According to r2SCAN, Hf$_2$NbSnS$_8$ in P2/m, #10 has a computed E$_g$ of 0.00 eV.
According to r2SCAN0, GeSi2 in P-3m1 (+2.4% biaxial strain in the (0001) plane, other dimensions held) has a computed E$_g$ of 1.55 eV.
At the r2SCAN level, ScZn3AlO6 in R3m (at 3 GPa) shows a computed E$_g$ of 2.64 eV.
At the HSE06 level, RbAgC$_2$ in P4$_2$/mmc, #131 (constrained to the CsAgC$_2$ lattice) shows a computed E$_g$ of 3.66 eV.
According to r2SCAN+D3(BJ), Ga$_5$Al$_3$Se$_7$S in P3m1, #156 (applied [11$\bar{2}$0]–[0001] shear of +1.5%) has a computed E$_g$ of 1.24 eV.
According to HISS, Hf$_2$CAs in P6$_3$/mmc, #194 has a computed E$_g$ of 0.00 eV.
According to HSE06, CaCoIn in Pnma, #62 (under 1 GPa) has a computed E$_g$ of 0.00 eV.
At the HSE06 level, Ca$_4$TeSF$_4$ in Cmmm, #65 (+1.2% [010] uniaxial strain) shows a computed E$_g$ of 3.25 eV.
At the HSE06 level, Sn$_2$BiNbO$_6$ in R3, #146 shows a computed E$_g$ of 2.61 eV.
According to WC, μ-Ta$_7$Co$_6$ has a computed E$_g$ of 0.00 eV.
According to r2SCAN, V$_2$Mn$_3$Au in P6$_3$/mmc, #194 has a computed E$_g$ of 0.00 eV.
At the OFR2 level, Ac$_2$O$_3$ in P$\bar{3}$m1, #164 (-1% isotropic strain within the (0001) plane) shows a computed E$_g$ of 3.67 eV.
At the evGW0@r2SCAN level, Ga$_5$N$_3$O$_3$ in Pmm2, #25 (constrained to the Al$_5$N$_3$O$_3$ lattice) shows a computed E$_g$ of 4.05 eV.
According to r2SCAN-L, YBiO$_4$ in I4$_1$/amd, #141 has a computed E$_g$ of 1.10 eV.
According to GW (G0W0@r2SCAN), CsLiTeBr$_4$Cl$_2$ in C2, #5 (under 4 GPa) has a computed E$_g$ of 3.91 eV.
At the PBEsol+D3 level, AsS$_2$ in C2/m, #12 shows a computed E$_g$ of 0.78 eV.
According to HSE06, AgNi2AsO6 in R3 (no spin) has a computed E$_g$ of 0.00 eV.
At the HISS+SOC level, Ta8Ru3Zn in P4/mmm (at 8 GPa) shows a computed E$_g$ of 0.00 eV.
According to HSE06+D3(BJ), NaNCO in R-3 has a computed E$_g$ of 6.43 eV.
According to vdW-DF, Mg$_2$ZnHgSe$_4$ in Cm, #8 (+1% [100] uniaxial strain) has a computed E$_g$ of 1.27 eV.
According to rSCAN, InGaAl₂Sb₄ in No. 160 has a computed E$_g$ of 0.36 eV.
According to HSE06, Nb2Si2CGe3 in Cmm2 has a computed E$_g$ of 0.00 eV.
According to HSE06, Y$_2$Sb in P4/nmm, #129 has a computed E$_g$ of 0.00 eV.
According to WC, FeNi in Pm$\bar{3}$m, #221 has a computed E$_g$ of 0.00 eV.
At the evGW@r2SCAN level, W$_3$S$_2$Se$_2$Te$_2$ in P3m1, #156 shows a computed E$_g$ of 1.14 eV.
At the HSEsol level, Zr$_2$PtSiGe in I4/m, #87 shows a computed E$_g$ of 0.00 eV.
At the SCAN level, MnCr$_6$Ga$_6$ in Immm, #71 (remark: doubtful) shows a computed E$_g$ of 0.00 eV.
According to HSE06+D3, C$_{14}$H$_{14}$Cl$_2$N$_2$O$_4$Pt in C2/c, #15 (under 3 GPa) has a computed E$_g$ of 3.34 eV.
According to M06-SX, BaSe$_2$Te in P$\bar{4}$2$_1$m, #113 has a computed E$_g$ of 2.23 eV.
At the HISS level, Mn$_2$Cr$_3$GaS$_8$ in R$\bar{3}$m, #166 (remark: not the ground state; doubtful) shows a computed E$_g$ of 1.71 eV.
According to HISS, Ba2HgS3 in Pnma has a computed E$_g$ of 2.71 eV.
According to HISS, ScNb3C2P2 in P3m1 has a computed E$_g$ of 0.00 eV.